Computed values

## monoclinic CoGe, r2SCAN-relaxed structure, b < c < a
PBEsol + Boltzmann transport with a constant mean free path results
remark: the same calculation in r2SCAN missed its lab check; so anisotropic that a polycrystal's value can lie far from the mean
ordinary ⟨R$_H$⟩ (295 K, B → 0, orientation average): 0.629 ×10⁻¹⁰ m³/C

## intermediate in the aqueous cleavage of the Si-O bond of Si(CH3)3-OH (a cluster model of a low-k organosilicate) by F⁻, 3 further explicit waters, etchant at 1 mol/L, associative path; at this point: adduct
B3LYP-D4/C-PCM results
d(Si–O) for the bond to the leaving group: 1.868 Å
interatomic distance between Si and F in the new bond: 1.910 Å
angle θ between the newly formed bond and the bond to the leaving group (LG): 176 degrees

## BCl3 adsorbed on bare cubic TaN(100), distorted, coverage 0.65 per nm², intact
r2SCAN+rVV10 results
remark: this method missed its lab check; distant slab atoms move, so it may depend on the cell's size; the thin slab distorts; the surface is metastable, as it has a lower form; a bond of the surface opens
E$_{ads}$ (negative for stable adsorption): -3.15 eV

## indium gallium oxide (amorphous, 1 In per 1 Ga), hydroxyl's O at interstitial H (charge +1)
r2SCAN with a full core hole results
remark: such values missed their lab check; a learned potential made the glass; some sites include a lasting rearrangement of the glass
O K-edge absorption onset shift relative to the same atom without the defect, maximum over 16 sites: 2.60 eV
1σ(ΔE$_{onset}$) for O K-edge absorption over 16 sites: 0.39 eV
shift of the onset of the O K-edge absorption (relative to the same atom without the defect, mean over the 3 sites where it's bonded to 2 In): 2.01 eV
chemical shift of the O K-edge NEXAFS onset from the same atom's defect-free value, mean across the 5 sites with 2 In and 1 Ga in the first coordination shell: 2.05 eV
shift of the onset of the O K-edge absorption (relative to the same atom without the defect, mean over the 3 sites where it's bonded to 3 In): 2.08 eV
chemical shift of the O K-edge NEXAFS onset from the same atom's defect-free value, mean across the 4 sites with 1 In and 1 Ga in the first coordination shell: 1.58 eV